First-principles data

Compound, Symmetry, System, Functional, V/N [Å^3/atom]
Ba2TlTaO6, Fm-3m, -, BEEF-vdW, 15.6
intermetallic CaScCu2Ga2, "P-3m1, #164", -, r²SCAN, 18.5
CoNiAl2, P4/mmm, -, HSE06, 11.9
SrAg2S2, P-3m1, -, r²SCAN, 22.3
AgMnInS3, P1, +1% biaxial strain in the (001) plane, SevenNet-l3i5 (machine-learned potential), 24.2
MgY3O (magnesium yttrium oxide), "Pmmm, #47", -, rMS-RPBEl, 23.8
Ag1 Cu1 La2 P4 Zn2, "Cm, #8", -, HSE12, 20.3
Ti3MoSi2 (titanium molybdenum silicide), "Fmm2, #42", -, MACE-MPA-0 (machine-learned potential), 15.0